First-principles data

We ran r2SCAN on the (100) surface of Sr6Zr2SnO10S2 (P-1) and found that its ionization energy is 5.1 eV.